{"formula": "gas-phase dissociative ionization e⁻ + ZnH(vinyl) → Zn(vinyl) + H⁺ + 2 e⁻", "xc": "PBE0-D3(BJ)//ωB97X-D3(BJ)", "remark": "not checked against measurements", "thermochemical threshold energy at 0 K [eV]": 16.89}
{"formula": "gas-phase DEA reaction MoBr4 + e⁻ → MoBr3⁻ + Br", "xc": "PBE0-D3(BJ)//ωB97X-D3(BJ)", "remark": "not checked against measurements", "thermochemical threshold energy at 0 K [eV]": 0.26}
{"formula": "gas-phase dissociative ionization e⁻ + AsEt3 → AsEt2 + C2H5⁺ + 2 e⁻", "xc": "ωB97M-V//ωB97X-D3(BJ)", "remark": "not checked against measurements", "thermochemical threshold energy at 0 K [eV]": 10.62}
{"formula": "gas-phase dissociative ionization e⁻ + PH2Et → PH2⁺ + C2H5 + 2 e⁻", "xc": "ωB97M-V//ωB97X-D3(BJ)", "remark": "not checked against measurements", "thermochemical threshold energy at 0 K [eV]": 12.65}
{"formula": "polar dissociation of an isolated BClBr molecule to BCl⁺ and Br⁻ by electron impact", "xc": "B2GP-PLYP-D3(BJ)//ωB97X-D3(BJ)", "remark": "not checked against measurements", "thermochemical threshold energy at 0 K [eV]": 9.26}
{"formula": "polar dissociation of an isolated AlH2(OH) molecule to AlH(OH)⁺ and H⁻ by electron impact", "xc": "PBE0-D3(BJ)//ωB97X-D3(BJ)", "remark": "not checked against measurements", "thermochemical threshold energy at 0 K [eV]": 9.98}
{"formula": "the gas-phase ion-pair formation e⁻ + PtO(OH) → PtO⁺ + OH⁻ + e⁻", "xc": "ωB97M-V//ωB97X-D3(BJ)", "remark": "not checked against measurements", "thermochemical threshold energy at 0 K [eV]": 11.29}
{"formula": "dissociative electron ionisation of an isolated ScCl molecule into Sc⁺, neutral Cl and 2 outgoing electrons", "xc": "ωB97M-V//ωB97X-D3(BJ)", "remark": "not checked against measurements; a ground state's spin is unsure; spin-contaminated", "thermochemical threshold energy at 0 K [eV]": 10.99}
{"formula": "SiH(OH)2⁺ formation from gas-phase SiH2(OH)2 (e⁻ + SiH2(OH)2 → SiH(OH)2⁺ + H + 2e⁻)", "xc": "PBE0-D3(BJ)//ωB97X-D3(BJ)", "remark": "not checked against measurements", "thermochemical threshold energy at 0 K [eV]": 10.75}
{"formula": "fragmentation of gaseous IrO2(OH)2 into IrO2(OH) and OH⁻ upon electron capture", "xc": "PBE0-D3(BJ)//ωB97X-D3(BJ)", "remark": "not checked against measurements", "thermochemical threshold energy at 0 K [eV]": 0.14}
{"formula": "gas-phase dissociative electron attachment e⁻ + AlCl(NMe2) → AlCl + NMe2⁻", "xc": "CCSD(T)//ωB97X-D3(BJ)", "remark": "not checked against measurements", "thermochemical threshold energy at 0 K [eV]": 1.42}
{"formula": "electron-impact ion-pair formation from gas-phase HOCH2CH2OH giving rearranged HOCH2CH2O⁺ and H⁻", "case": "parent molecule: ethylene glycol", "xc": "B2GP-PLYP-D3(BJ)//ωB97X-D3(BJ)", "remark": "not checked against measurements", "thermochemical threshold energy at 0 K [eV]": 10.32}
{"formula": "AlCl + O⁻ channel of DEA to gaseous AlOCl", "xc": "PBE0-D3(BJ)//ωB97X-D3(BJ)", "remark": "not checked against measurements", "thermochemical threshold energy at 0 K [eV]": 2.78}
{"formula": "electron-impact dissociative attachment of (CF3)2C=CH2 gas producing (CF3)2CCH + H⁻", "case": "parent molecule: hexafluoroisobutene", "xc": "ωB97M-V//ωB97X-D3(BJ)", "remark": "not checked against measurements", "thermochemical threshold energy at 0 K [eV]": 4.12}
{"formula": "gas-phase dissociative ionization e⁻ + Zr(NH2)(NMe2) → Zr(NH2) + NMe2⁺ + 2 e⁻", "xc": "B2GP-PLYP-D3(BJ)//ωB97X-D3(BJ)", "remark": "not checked against measurements; a ground state's spin is unsure; spin-contaminated; the ion is taken intact, though it has a lower isomer", "thermochemical threshold energy at 0 K [eV]": 12.67}
{"formula": "gas-phase dissociative ionization e⁻ + ZrCl(NMe2) → ZrCl + NMe2⁺ + 2 e⁻", "xc": "B2GP-PLYP-D3(BJ)//ωB97X-D3(BJ)", "remark": "not checked against measurements; a ground state's spin is unsure; the ion is taken intact, though it has a lower isomer", "thermochemical threshold energy at 0 K [eV]": 12.99}
{"formula": "Mo(O)H⁺ formation from gas-phase Mo(O)H2 (e⁻ + Mo(O)H2 → Mo(O)H⁺ + H + 2e⁻)", "xc": "CCSD(T)//ωB97X-D3(BJ)", "remark": "not checked against measurements; some of this molecule's thresholds have a large triples correction", "thermochemical threshold energy at 0 K [eV]": 10.80}
{"formula": "gas-phase reaction e + InH(NH2) → NH2⁺ + InH + 2e", "xc": "PBE0-D3(BJ)//ωB97X-D3(BJ)", "remark": "not checked against measurements", "thermochemical threshold energy at 0 K [eV]": 12.73}
{"formula": "gas-phase dissociative ionization e⁻ + GeMe(OH)3 → Ge(OH)3⁺ + CH3 + 2 e⁻", "xc": "PBE0-D3(BJ)//ωB97X-D3(BJ)", "remark": "not checked against measurements", "thermochemical threshold energy at 0 K [eV]": 11.09}
{"formula": "the gas-phase dissociative electron attachment e⁻ + Si(allyl)H3 → SiH3 + allyl⁻", "xc": "ωB97M-V//ωB97X-D3(BJ)", "remark": "not checked against measurements", "thermochemical threshold energy at 0 K [eV]": 2.61}
{"formula": "the gas-phase ion-pair formation e⁻ + InH3(CO) → InH2(CO)⁺ + H⁻ + e⁻", "xc": "B2GP-PLYP-D3(BJ)//ωB97X-D3(BJ)", "remark": "not checked against measurements", "thermochemical threshold energy at 0 K [eV]": 8.76}
{"formula": "gas-phase dissociative ionization e⁻ + Si(OEt)2 → Si(OEt)⁺ + OEt + 2 e⁻", "xc": "PBE0-D3(BJ)//ωB97X-D3(BJ)", "remark": "not checked against measurements; a structure keeps a stray imaginary mode", "thermochemical threshold energy at 0 K [eV]": 10.72}
{"formula": "gas-phase dissociative electron attachment e⁻ + SiH2(OMe) → SiH2⁻ + OCH3", "xc": "PBE0-D3(BJ)//ωB97X-D3(BJ)", "remark": "not checked against measurements", "thermochemical threshold energy at 0 K [eV]": 2.47}
{"formula": "TeF2⁺ formation from gas-phase TeF3 (e⁻ + TeF3 → TeF2⁺ + F + 2e⁻)", "xc": "B2GP-PLYP-D3(BJ)//ωB97X-D3(BJ)", "remark": "not checked against measurements", "thermochemical threshold energy at 0 K [eV]": 12.42}
{"formula": "gas-phase dissociative electron attachment e⁻ + ZrCl(NMe2)2 → Zr(NMe2)2 + Cl⁻", "xc": "ωB97M-V//ωB97X-D3(BJ)", "remark": "not checked against measurements; a ground state's spin is unsure; spin-contaminated", "thermochemical threshold energy at 0 K [eV]": 1.87}
{"formula": "polar dissociation of an isolated VOF3 molecule to VOF2⁺ and F⁻ by electron impact", "xc": "B2GP-PLYP-D3(BJ)//ωB97X-D3(BJ)", "remark": "not checked against measurements", "thermochemical threshold energy at 0 K [eV]": 11.73}
{"formula": "gas-phase DEA channel Co(CO)2(NO)(N2) + e⁻ → Co(CO)2(N2)⁻ + NO", "xc": "r²SCAN-D4//ωB97X-D3(BJ)", "remark": "not checked against measurements; the double hybrid and the other functionals disagree", "thermochemical threshold energy at 0 K [eV]": 0.42}
{"formula": "dissociative ionization of gaseous Si2F6 into SiF3SiF2 + F⁺ + 2 e⁻ by electron impact", "case": "parent molecule: hexafluorodisilane", "xc": "PBE0-D3(BJ)//ωB97X-D3(BJ)", "remark": "not checked against measurements", "thermochemical threshold energy at 0 K [eV]": 23.99}
{"formula": "gas-phase dissociative ionization e⁻ + AlBr3(NCMe) → AlBr3 + MeCN⁺ + 2 e⁻", "case": "NCMe: acetonitrile", "xc": "CCSD(T)//ωB97X-D3(BJ)", "remark": "not checked against measurements", "thermochemical threshold energy at 0 K [eV]": 13.32}
{"formula": "WI2⁺ formation from gas-phase WI3 (e⁻ + WI3 → WI2⁺ + I + 2e⁻)", "xc": "r²SCAN-D4//ωB97X-D3(BJ)", "remark": "not checked against measurements", "thermochemical threshold energy at 0 K [eV]": 10.70}
{"formula": "gas-phase dissociative electron attachment e⁻ + IrCp(py) → IrCp⁻ + pyridine", "case": "py: pyridine", "xc": "PBE0-D3(BJ)//ωB97X-D3(BJ)", "remark": "not checked against measurements", "thermochemical threshold energy at 0 K [eV]": 2.51}
{"formula": "the gas-phase ion-pair formation e⁻ + C2F3Cl → C2F3⁺ + Cl⁻ + e⁻", "case": "parent molecule: chlorotrifluoroethylene", "xc": "r²SCAN-D4//ωB97X-D3(BJ)", "remark": "not checked against measurements; a ground state's spin is unsure", "thermochemical threshold energy at 0 K [eV]": 10.19}